Simulation summary

tungsten mononitride (WN) in P63mc, (10-10) surface, 5.0-Å-thick slab by PBEsol (remark: doubtful: the cells may differ in a second way, such as a distortion that only some of them made, so their differences needn't come from the stated change) -> workfunction 5.02 eV [measured: WN (phase not stated): work function = 5 eV (capacitor top electrode material)]
rock-salt niobium(IV) carbide(0 0 1) surface in Fm-3m, 4.4-Å-thick slab by r²SCAN -> average nearest-neighbor distance ⟨dNN⟩ 2.128 Å, film thickness (nucleus to nucleus) 2.233 Å, minimum interatomic distance 2.128 Å
cubic zirconium oxide sulfide(0 0 1) surface, 8.5-Å-thick slab by PBEsol -> ionization energy 4.88 eV
ZnGa2S4 in I-42m, (101) surface, 4.6 Å film by PBE+D3(BJ) -> ionization energy 6.10 eV